Simulation summary

Within r²SCAN, Ca₂Ag₃GaGe₄ in P4̄m2, tetragonal is found to have a real part of the dielectric function at 633 nm of 2.5 and an imaginary permittivity ε″ at 633 nm of 18.

FrLaHgS3 in Cmcm was studied in r²SCAN+rVV10, where its E_f equals -1.54 eV per atom.

CoF2 in Pbcn was studied in r²SCAN+U, where its DOS effective mass md* of the conduction band equals 19 m_e, its effective density of states in the conduction band at 300 K equals 2e+21 per cm³, its separation between the lowest conduction band and the next one of the same spin equals 0.00 eV, its mh* equals 7.0 m_e, its density-of-states mass md* for holes equals 9.3 m_e and its valence band effective density of states Nv at 300 K equals 7.1e+20 per cm³.

Within r²SCAN, Au4Si in I-42m is found to have an E_f of -0.02 eV per atom.